crystal  system  functional  remark  result
3C-SiC (F-43m) containing 1.8×10²¹ cm⁻³ of substitutional P_Si (3.7% of the Si sublattice)  periodic array of neutral dopants, at the undoped r2SCAN lattice, no spin-orbit coupling  r²SCAN  not checked against measurements  Fermi energy measured from the bottom of the conduction band in the dopant-free host with as many added electrons and a uniform neutralizing background 0.712 eV
zinc blende AlN with Ca on 4.17% of the cation sites and Ta on 2.08% of the cation sites  stress-free, one quasi-random Al45Ca2TaN48 cell  LDA  not checked against measurements  a lattice parameter 4.386 Å
anosovite-type Ta3N5  interstitial Cu atom (Cu_i)  r²SCAN  -  Q_Bader(Cu), q = +3 0.89 e; Q_Bader(Cu), q = +2 0.83 e; Q_Bader(Cu), q = +1 0.60 e
*BH3 → *BH2 + *H on Mo(110) predosed with chlorine to 5.3 atoms nm⁻²  1.12 nm² cell  harmonic transition-state theory on RPBE//rev-vdW-DF2  any barrier to entering the layer is left out  log10 of the reactive sticking coefficient at 300 °C, neglecting site blocking by the layer 0.0
gas-phase dissociation Al(allyl)3⁻ (rearranged) → Al(allyl)2 + allyl⁻  -  ωB97M-V//ωB97X-D3(BJ)  not checked against measurements  0 K dissociation energy 2.62 eV
CH3OH adsorbed on Rh(111) with a precoverage of 6.0 CO nm⁻²  1.01 nm² cell  rev-vdW-DF2  -  shortest O–Rh bond length between adsorbate and surface 2.18 Å; r_max(C–H), adsorbate-internal bonds 1.10 Å; intra-adsorbate C–O bond length 1.45 Å; intra-adsorbate O–H bond length 0.99 Å
the reaction IrH(CO)3* → Ir(CO)3* + H* on Ir(111)  -  harmonic transition-state theory on rev-vdW-DF2  this method missed its lab check on barriers  log10(kf/s⁻¹) at 200 °C 12.3; log10(kf/s⁻¹) at 300 °C 12.5; log10(kf/s⁻¹) at 400 °C 12.7; log10 of the reverse rate constant in s⁻¹ at 300 °C, per site at unit coverages 10.8
chlorine-covered silicon (001) 2×1 surface  reaction GeH4(g) + Cl* → GeH3* + HCl(g) (exchange with a surface group; the two bonds swap partners) at a surface Ge atom next to Ge, 2.36 nm² cell  r2SCAN+rVV10  not checked against measurements; includes a rearrangement after desorption  energetic span of the reaction path, desorption included (largest rise from any state to a later one) 1.50 eV
the aqueous conversion of [Ti(NO2)(OH)3(H2O)] (distorted octahedral, singlet, ligand bound by 2 O) to [TiO(NO2)(OH)(H2O)3] (octahedral, singlet, ligand bound by 1 O)  balanced by liquid water; ligand, in any protonation state: nitrite  PBE0-D3(BJ)/SMD//B3LYP-D4 with no outer waters  not checked against measurements  standard free energy change ΔG° at 25 °C 24.3 kJ/mol
clean Si(100)-p(2×2) surface with asymmetric dimers  surface Si atom (bonded to 3 Si, and to Ti of the adsorbate; 0.1 Å below the adsorbate-free surface's top heavy atom; one of 2 alike) beside intact adsorbed Ti(NMe2)4, coverage 0.85 per nm²  HSE06 ΔSCF on r2SCAN+rVV10 geometries  its lab check passed, but had no case like this; partly dissociated, with a bond stretched by over 18%  Si 2p3/2 XPS peak position on a binding-energy scale zeroed at the adsorbate-free surface's vacuum level and calibrated with one measured line 103.72 eV; Si 2p3/2 core-level shift with respect to the substrate line -0.58 eV
the gas-phase dissociation WCl5(NCMe) → WCl5 + MeCN  NCMe: acetonitrile  ωB97M-V//ωB97X-D3(BJ)  not checked against measurements  bond dissociation energy (BDE) at 0 K 0.81 eV
clean α-Al2O3(0001) surface  gain peak (mostly the antisymmetric deformation of CH3 bonded to Si; the higher in wavenumber of 2 such) in the infrared difference spectrum (after less before, reacting groups only, field normal to the surface, 20 cm-1 line width) of the step SiMe3(NMe2) → SiMe3* + NMe2*, 1.4 nm² cell  r2SCAN+rVV10  not checked against measurements; the product may have lower forms  infrared intensity per cell of a single line as high as the gain peak 9.8 km/mol
an isolated pair of neutral S and As atoms  lowest electronic state found, head-on collision, by centre-of-mass energy  scalar-relativistic LDA  not checked against measurements  r_min(E = 1 eV) 1.551 Å; r_min(E = 3 eV) 1.506 Å; r_min(E = 10 eV) 1.395 Å; r_min(E = 30 eV) 1.222 Å; r_min(E = 100 eV) 0.962 Å; r_min(E = 300 eV) 0.719 Å
polar orthorhombic (Pca21) HfO2 with Ni on 6.25% of the cation sites and compensating vacancies on 3.12% of the O sites  stress-free, one quasi-random Hf30Ni2O62 cell, single domain, axis 1 the long one and 3 along the polarization as counted from fluorite  HSE06  not checked against measurements  C11 350 GPa; C22 390 GPa; C33 403 GPa; C23 131 GPa; C13 105 GPa; C12 135 GPa
few-layer WS2 (5 layers, AbA BcB AbA BaB AbA stacking order)  sites lettered from the bottom, anions in capitals  rev-vdW-DF2 with spin-orbit coupling  not checked against measurements  VBM at Γ relative to the vacuum level above -5.337 eV; proportion of the valence-band-edge state localised in layer 1 from the bottom 9 %; proportion of the valence-band-edge state localised in layer 2 from the bottom 38 %; proportion of the valence-band-edge state localised in layer 3 from the bottom 34 %; proportion of the valence-band-edge state localised in layer 4 from the bottom 16 %; proportion of the valence-band-edge state localised in layer 5 from the bottom 3 %
clean Ge(001)-2x1  neutral Sb atom on Ge's site, 1.28 nm² cell  r2SCAN+rVV10  -  average Sb–host bond length for Sb in the sixth atomic layer 2.63 Å; mean length of the Sb atom's bonds to the host (in the ninth atomic layer) 2.62 Å